Ta2PdS6 (tantalum palladium sulfide) in No. 12, two-dimensional (2D) nanosheet, 2 layers | DFT (LDA) | work function: 5.68 eV
MoSTe in No. 186, two-dimensional (2D) nanosheet, 2 layers | DFT (r2SCAN) (remark: doubtful) | work function: 3.31 eV
Li2Sn5 in P4/mbm, (100) surface, 10.2 Å film | DFT-PBEsol | work function: 3.91 eV
Zr2Sn2S5Se3, sheet | DFT-PBEsol (remark: doubtful) | work function: 6.03 eV
E-phase NiSiTi, (001) facet, 7.0 Å film | DFT-PBE | work function: 3.92 eV
TlBi intermetallic in No. 216, (110) facet, 19.4 Å film | PBEsol+D3 | work function: 4.06 eV
LiMg2Pt intermetallic in No. 225, (110) facet, 6.8 Å film | DFT (r2SCAN) | work function: 3.85 eV
HfZrSe2Te2 in Pm, sheet, 1 layer | PBE+D3(BJ) | work function: 4.81 eV
Zr (zirconium), (11-20)-oriented slab, about 8 Å thick | DFT (LDA) (remark: doubtful) | work function: 3.35 eV
HfSeTe in No. 156, two-dimensional (2D) nanosheet, 1 layer | MS2 | work function: 4.86 eV
FeB-type hafnium monosilicide, (001) facet, 10.4 Å film | DFT-PBEsol | work function: 4.10 eV
Mo6C5 (molybdenum carbide) in No. 12, (110) facet, 13.2 Å film | DFT-PBEsol | work function: 4.03 eV
ullmannite nickel antimony sulfide, (001) facet, 5.9 Å film | DFT (r2SCAN) | work function: 4.64 eV
VOF in Pmmn, sheet, 2 layers | PBE+D3(BJ) | work function: 5.47 eV
ordered Ni2Ge0.5Si0.5 in No. 31, (100) facet, 3.7 Å film | r²SCAN+SOC | work function: 4.77 eV
TiNbCu2 intermetallic in No. 99, (110) facet, 8.8 Å film | WC | work function: 4.39 eV
S2Se2SnTi, two-dimensional (2D) nanosheet | DFT-PBEsol (remark: doubtful) | work function: 5.89 eV
NaCl-type tin arsenide, (001) facet, 11.4 Å film | DFT-PBEsol | work function: 4.58 eV
Se4Sn3Te2, two-dimensional (2D) nanosheet | DFT-PBEsol | work function: 5.32 eV
CNb2S in No. 44, (010) facet, 7.9 Å film | DFT-PBE | work function: 4.41 eV
Mn (manganese) in No. 225, (111) facet, 14.0 Å film | DFT (LDA) (remark: doubtful) | work function: 5.33 eV; vs observed: Mn (I-43m): work function 4.1 eV (photoelectric)
perovskite yttrium manganite, (100) facet, 11.2 Å film | DFT-PBEsol | work function: 4.01 eV
GeSiTa in No. 153, (0001) facet, 4.4 Å film | DFT-PBEsol | work function: 4.39 eV
LiIrGa2 intermetallic, (110)-oriented slab, about 8 Å thick, with Ag for the outermost Li | RPBE | work function: 4.40 eV
TiNbSi4 (titanium niobium silicide) in No. 38, (010) facet, 5.3 Å film | DFT-PBEsol | work function: 4.37 eV
CaFe2P2, (101) film, about 7 Å thick, with As for the outermost P | DFT (r2SCAN) (remark: doubtful) | work function: 4.73 eV
As3Hg2I in No. 15, (001) facet, 12.5 Å film | DFT-PBEsol | work function: 4.48 eV
BiSbTe3, neutral Te-on-Bi antisite defect (Te_Bi) in a sheet, 35-atom cell | PBEsol+D3(BJ) | work function: 4.33 eV
NbWSi4 (niobium tungsten silicide) in No. 65, (100) facet, 9.1 Å film | DFT (r2SCAN) | work function: 4.16 eV
vanadium aluminum carbide MAX phase, (10-10) facet, 5.0 Å film | DFT-PBE | work function: 4.27 eV
MnNiCl4 (manganese nickel chloride), In substituting for Mn (In_Mn) in a sheet, 16.7% In | DFT-PBEsol | work function: 5.37 eV
rock-salt yttrium nitride, (110) facet, 15.6 Å film | vdW-DF-C09 | work function: 2.45 eV